Task: estimate the HSE06 hybrid DFT result for the (112̄0) surface plane of Co₂InNi₂Sb (space group P6̄m2) (6.4 Å film) (remark: not the ground state).
Answer: magnetization M 0.74 Bohr magnetons per atom

Task: estimate the r2SCAN+rVV10 result for the (110) surface of Ru4FeIr4 (space group I4/mmm) (11.3 Å film).
Answer: magnetization M 0.34 Bohr magnetons per atom

Q: What does HSE06 hybrid DFT give for the (100) surface plane of Co₃FeSc₄ (space group I4/mmm) (6.5 Å film)?
A: The magnetization M is 0.38 Bohr magnetons per atom.

Q: What does DFT-LDA give for the (001) surface plane of Co₆IrNi₅ (space group Immm) (5.2 Å film)?
A: The magnetization M is 1.20 Bohr magnetons per atom.

Task: estimate the r2SCAN meta-GGA result for Sc3CoIn2 (space group P4/mmm).
Answer: magnetization M 0.11 Bohr magnetons per atom

Q: What does DFT (PBEsol) give for Co₃Ni₂Pd (space group P3m1)?
A: The magnetization M is 1.11 Bohr magnetons per atom.

Q: What does r2SCAN meta-GGA give for the (112̄0) surface plane of NiO₆RuSr (space group P312) (7.5 Å film) (remark: doubtful)?
A: The magnetization M is 0.22 Bohr magnetons per atom.

Q: What does HSE06 hybrid DFT give for Co₂Fe₃ (space group P4/mmm)?
A: The magnetization M is 2.49 Bohr magnetons per atom.

Q: What does HSE06 hybrid DFT give for a (111) slab of CmPd₃ (about 7 Å thick) (remark: not the ground state)?
A: The magnetization M is 1.80 Bohr magnetons per atom.

Q: What does r2SCAN meta-GGA give for a (100) slab of AlMn (about 8 Å thick (on the ordered crystal's own axes), with Sn for the outermost Al)?
A: The magnetization M is 1.74 Bohr magnetons per atom.

Q: What does r2SCAN meta-GGA give for the (001) surface plane of F₆TiY (space group Fm3̄m) (12.4 Å film)?
A: The magnetization M is 0.12 Bohr magnetons per atom.

Q: What does DFT-LDA give for AlFe₃Y₂ (space group P6₃/mmc)?
A: The magnetization M is 0.77 Bohr magnetons per atom.

Q: What does DFT (PBEsol) give for B₂Fe₃Ni (space group Fmm2)?
A: The magnetization M is 0.99 Bohr magnetons per atom.

Q: What does DFT (PBEsol) give for the (100) surface of CaMnRuGe2 (space group I-4m2) (4.0 Å film)?
A: The magnetization M is 0.74 Bohr magnetons per atom.

Q: What does PBEsol+SOC give for the (101) surface plane of Cr₂Ga₄Sc (space group I4/mmm) (3.9 Å film)?
A: The magnetization M is 0.02 Bohr magnetons per atom.

Q: What does mBEEF give for C₄CrMo₂Ti (space group Pmm2)?
A: The magnetization M is 0.14 Bohr magnetons per atom.

Q: What does r2SCAN meta-GGA give for the (100) surface plane of Fe₃Ir (space group Pmmn) (8.0 Å film)?
A: The magnetization M is 2.47 Bohr magnetons per atom.

Task: estimate the r2SCAN meta-GGA result for a (001) slab of Co₂Mo (about 8 Å thick ({0001} on the underlying hexagonal axes)).
Answer: magnetization M 0.65 Bohr magnetons per atom

Task: estimate the HLE17 result for CsGdTe₄ (space group P4/nbm).
Answer: magnetization M 1.16 Bohr magnetons per atom

Task: estimate the MS1 result for Hf5MnFe4 (space group P4/mmm).
Answer: magnetization M 0.00 Bohr magnetons per atom

Q: What does HSEsol give for B₂Co₅Ga (space group Immm) (remark: doubtful: it relaxed to a cell whose proportions differ from the given one's by over 8%)?
A: The magnetization M is 0.88 Bohr magnetons per atom.

Task: estimate the r2SCAN meta-GGA result for SrRuO3 (space group Imma).
Answer: magnetization M 0.40 Bohr magnetons per atom
Measurements on SrRuO3 (orthorhombic) find a saturation moment per atom of 0.28 μB (low temperature).

Q: What does r2SCAN+rVV10 give for the (100) surface plane of MnSe₄SiTl₂ (space group I4̄2m) (11.9 Å film) (remark: not the ground state)?
A: The magnetization M is 0.62 Bohr magnetons per atom.

Task: estimate the DFT (PBEsol) result for the (101) surface plane of CaMnSb₂ (space group P4/nmm) (4.0 Å film) (remark: not the ground state).
Answer: magnetization M 0.89 Bohr magnetons per atom